Computed values

La3Au2 in R-3c was studied in OFR2, where its electronic DOS in a window of about ±0.2 eV centered on the Fermi energy equals 1.134 states/eV per atom and its energy per atom referenced to the I4/mmm structure equals 49.67 meV per atom. Within HSE06+D3(BJ), tetragonal SrBi4O6Br2 in I4/mmm is found to have a volume of 18 A^3/atom. Tl2CdGeO4 in I-4 was studied in rMGGAC (remark: doubtful), where its conduction-band effective mass equals 0.72 m0. monoclinic TiWNi2Si2 in P21/m (at p = 7.5 GPa) was studied in r²SCAN, where its d_max from W to its first coordination shell equals 3.192 angstrom and its ΔV/V0 equals -3.105 %.